Computed values

LuSbO4 in No. 14 / MACE-MPA-0 (machine-learned potential) / formation energy -2.6 eV/atom
TaWCo6 in No. 123 / r²SCAN+rVV10 / formation energy 0.0 eV/atom
KRbAl2Si2 in No. 99 / DFT-PBEsol / formation energy -0.1 eV/atom
CaIr2SiSn in I4mm / LAK / formation energy -0.7 eV/atom
In2AlGa3P4Sb2 in No. 8 / DFT (LDA) (remark: doubtful: it includes the strain energy of another functional's geometry) / formation energy -0.2 eV/atom
Ag2TlPO4 in I-42m / DFT-HSE06 / formation energy -1.3 eV/atom
ZrAuIn in P63mc / DFT-PBEsol / formation energy -0.5 eV/atom
LiSeS7 in No. 8 / vdW-DF3-opt2 / formation energy -0.3 eV/atom
Mg2CuN2 in No. 12 / SevenNet-l3i5 (machine-learned potential) / formation energy -0.3 eV/atom
Cd4S3Se in No. 160 / DFT-r2SCAN / formation energy -0.8 eV/atom
CaSnTe2 in P4/mmm / DFT-PBEsol / formation energy -1.0 eV/atom
CuGaC4PN3 in No. 160 / r²SCAN+D3(BJ)-ATM / formation energy 0.5 eV/atom
B2S2Te9 in C2 / r²SCAN+D4 / formation energy 0.2 eV/atom
HfSnSe3Te in No. 156 / rVV10 / formation energy -0.7 eV/atom
SrCa3Ag6In2 in No. 160 / DFT-PBEsol / formation energy -0.3 eV/atom
In3BP3Sb in P3m1 / PET-OMAD-S (machine-learned potential) / formation energy 0.2 eV/atom
CaMgSe2 in No. 166 / DFT (LDA) / formation energy -1.7 eV/atom
VMoIr6 in No. 225 / DFT-r2SCAN / formation energy -0.4 eV/atom
Ti3C in No. 167 / vdW-DF2 / formation energy -0.4 eV/atom
ZnYScAl in F-43m / DFT-PBEsol / formation energy -0.4 eV/atom
NbRh2Al in No. 123 / RPA@r²SCAN / formation energy -0.8 eV/atom
CsKSeS in No. 156 / WC / formation energy -0.9 eV/atom
Ga4BP5 in No. 160 / AM05 (remark: doubtful: it includes the strain energy of another functional's geometry) / formation energy -0.3 eV/atom
Ga2PBi in No. 122 / DFT-HSE06 / formation energy -0.2 eV/atom